Calculated properties

Task: estimate the DFT (r2SCAN) result for In3NAsSb [P3m1] (remark: doubtful: it includes the strain energy of another functional's geometry).
Answer: formation energy 0.04 eV/atom

Q: What does DFT (PBEsol) give for the tantalum nickel silicide TaNiSi [F-43m, #216]?
A: The formation energy is -0.37 eV/atom.

Q: What does DFT (LDA) give for GaSe [P63/mmc] (remark: doubtful: it includes the strain energy of another functional's geometry)?
A: The formation energy is -0.34 eV/atom.
Experimentally, GaSe (phase not stated) has a formation enthalpy of -0.824 eV/atom (298 K).

Q: What does MACE-MPA-0 (machine-learned potential) give for CuSnO2 [P4mm] (remark: doubtful: it includes the strain energy of another functional's geometry)?
A: The formation energy is -0.94 eV/atom.

Q: What does SevenNet-0 (machine-learned potential) give for the calcium rhodium oxide CaRh2O4 [Fd-3m, #227]?
A: The formation energy is -1.38 eV/atom.

Task: estimate the RPBE+D3 result for a freestanding sheet of BiSb3Se2Te4 [Cm, #8] (1-layer-thick film) (remark: doubtful: it includes the strain energy of another functional's geometry).
Answer: formation energy -0.17 eV/atom

Task: estimate the DFT (PBE) result for Zr3Si3N8 [R-3m, #166].
Answer: formation energy -0.88 eV/atom

Task: estimate the MS2 result for the hafnium zirconium tin sulfide HfZrSn2S8 [Pm, #6] (remark: doubtful: it includes the strain energy of another functional's geometry).
Answer: formation energy -1.08 eV/atom

Task: estimate the DFT (r2SCAN) result for rutile hafnium(IV) oxide (remark: doubtful: it includes the strain energy of another functional's geometry).
Answer: formation energy -3.89 eV/atom
Experimentally, HfO2 (phase not stated) has a formation enthalpy of -266 kcal/mol (298 K).

Q: What does DFT (PBEsol) give for LaZn3PbSi [P63/mmc]?
A: The formation energy is -0.04 eV/atom.

Task: estimate the PET-OMat-S (machine-learned potential) result for 1T-Nb2CS2 [P-3m1] (remark: doubtful: it includes the strain energy of another functional's geometry).
Answer: formation energy -0.86 eV/atom

Q: What does r2SCAN+rVV10 give for the calcium palladium arsenide CaPd2As2 [I4/mmm, #139] (remark: doubtful: it includes the strain energy of another functional's geometry)?
A: The formation energy is -0.80 eV/atom.

Q: What does DFT (PBEsol) give for a freestanding sheet of SnGeBi2Sb2Te8?
A: The formation energy is -0.13 eV/atom.

Task: estimate the PET-OMat-S (machine-learned potential) result for the indium gallium aluminum antimonide InGaAlSb3 [P3m1, #156].
Answer: formation energy -0.12 eV/atom

Q: What does DFT (PBEsol) give for ZrB12 (zirconium dodecaboride) [Fm-3m, #225]?
A: The formation energy is -0.23 eV/atom.

Q: What does DFT (r2SCAN) give for the tungsten vanadium carbide WVC2 [Pmm2, #25] (remark: doubtful: it includes the strain energy of another functional's geometry)?
A: The formation energy is -0.16 eV/atom.

Q: What does r2SCAN+rVV10 give for a sheet of SnGe3SSe3 [R3m] (1 layer) (remark: doubtful: it includes the strain energy of another functional's geometry)?
A: The formation energy is -0.17 eV/atom.

Task: estimate the PET-OMAD-S (machine-learned potential) result for the palladium platinum arsenide Pd3PtAs8 [R-3, #148].
Answer: formation energy -0.39 eV/atom

Q: What does DFT (PBEsol) give for a freestanding sheet of HfZrS2TeSe?
A: The formation energy is -1.32 eV/atom.

Task: estimate the revPBE+D3(BJ) result for Mg3H2Cl4 [I4/mmm, #139] (remark: doubtful: it includes the strain energy of another functional's geometry).
Answer: formation energy -1.15 eV/atom

Task: estimate the DFT (PBEsol) result for intermetallic GdCo3Ni2 [Cmmm, #65] (remark: not the ground state).
Answer: formation energy -0.13 eV/atom

Task: estimate the LAK result for a freestanding sheet of BiSbSe3 (remark: doubtful: it includes the strain energy of another functional's geometry).
Answer: formation energy -0.24 eV/atom

Task: estimate the DFT (PBE) result for the hafnium zirconium carbide HfZrC2 [R-3m, #166] (remark: doubtful: it includes the strain energy of another functional's geometry).
Answer: formation energy -1.00 eV/atom

Q: What does DFT (PBEsol) give for NaCl-type scandium monoselenide (remark: doubtful: it includes the strain energy of another functional's geometry)?
A: The formation energy is -1.67 eV/atom.